Crystal & Case & Method & Remark & Common logarithm of the gas pressure p (bar) at 25 °C & Common logarithm of the gas pressure p (bar) at 100 °C & Common logarithm of the gas pressure p (bar) at 400 °C \\
\hline
an extra N atom in amorphous Ir45Ta55 & mean over cells, most stable site half filled in equilibrium with ideal N2 gas & PBEsol on rescaled r2SCAN geometries & not checked against measurements; a learned potential made the glass & -85.8 & -66.7 & -33.0 \\